near-interface O vacancy with incorporated H in the SiO2/Si(001) stack, distance from interface 1 into the Si: 0.3 Å by HSE (remark: one site in one model; its depth differs with its charge; not checked against measurements) => binding energy E_b referenced to an isolated H atom, positive for a bound state, with the defect charge unchanged at 0 1.19 eV
Fe3(CO)9S2 in the solid state, molecular crystal, space group P-1, Z = 2 in the primitive cell by r2SCAN+rVV10//rev-vdW-DF2 (remark: the same calculation in rev-vdW-DF2 missed its lab check on differences between like compounds) => electronic energy change on sublimation (no vibrational terms) 125.3 kJ mol⁻¹, solid-to-gas enthalpy change at 298 K 120.6 kJ mol⁻¹
protolytic cleavage of a ligand from ScBr3 by CH3C(O)OH yielding Sc(CH3C(O)O)Br2 and HBr in the gas phase by PBE0-D3(BJ)//ωB97X-D3(BJ) (remark: the same calculation in ωB97M-V missed its lab check on activation energies; the saddle lies below the separated products) => enthalpic barrier at 298 K from infinitely separated reactants along the singlet reaction path -77.1 kJ mol⁻¹
amorphous ternary oxide containing gallium and zinc in a mole ratio of 5 to 1, O atom (bonded to 2 Ga and 1 Zn; 3.00 Å from the defect) at an O vacancy (charge 0; the missing O was bonded to 2 Ga and 1 Zn; nearest metals Ga at 1.3 Å, Zn at 1.8 Å, Ga at 2.4 Å, Ga at 2.9 Å and Zn at 3.5 Å) by HSE06 on r2SCAN geometries (remark: such values missed their lab check; a learned potential made the glass) => ¹⁷O quadrupolar coupling constant C_Q 5.42 MHz